r2SCAN+SOC gives the (100) facet of O3Rh2(II) (7.2 Å film) an electron affinity (EA) of 4.0 eV.
HSE06 gives the (100) facet of Ca2O4Pt in Pbam (8.6 Å film) an electron affinity (EA) of 3.7 eV.
HSE06 gives the (001) surface of monoclinic LaTaO4 in P21/c (11.5 Å film) an electron affinity (EA) of 1.3 eV.
HSE06 gives a (100) thin film of Br5PRb2 (about 12 Å thick (on the ordered crystal's own axes), with I for the outermost Br) an electron affinity (EA) of 3.4 eV.
r2SCAN+rVV10 predicts that the (001) surface of Rb2VSe5 in C2 (9.8 Å film) (remark: not the ground state) has an electron affinity (EA) of 4.0 eV.
r2SCAN gives the (010) facet of AsGa2InSb2 in Cm (4.3 Å film) an electron affinity (EA) of 3.8 eV.
HSE06 gives the (10-10) surface of Ti2SnO6 in P-31m (13.0 Å film) an electron affinity (EA) of 4.3 eV.
HSE06 gives the (11-20) facet of ordered Ga0.5Al0.5P in R-3m (7.7 Å film) an electron affinity (EA) of 4.1 eV.
r2SCAN+D3(BJ) predicts that the (11-20) facet of AsGaSZn in R3m (5.9 Å film) has an electron affinity (EA) of 4.3 eV.
PBEsol gives a neutral S-site vacancy (next to 1 Cr and 2 In) in a sheet of CrInS3 (20-atom cell) (remark: doubtful: this method may have relaxed the cell to another structure than the given one) an electron affinity (EA) of 5.4 eV.
HSEsol predicts that the (010) facet of HgMgS3Zn in Imm2 (8.0 Å film) has an electron affinity (EA) of 3.9 eV.
HSE06+D3 gives a sheet of BiSF in P3m1 (3 layers) (remark: doubtful) an electron affinity (EA) of 6.5 eV.